{"compound": "rhombohedral H6Li2MgZn", "space_group": "R3", "method": "N12", "lowest optical phonon frequency at Γ (imaginary shown as negative) [cm⁻¹]": 139.9, "average ε∞": 4.698, "isotropically averaged refractive index n(λ → ∞)": 2.168, "ne − no": 0.029}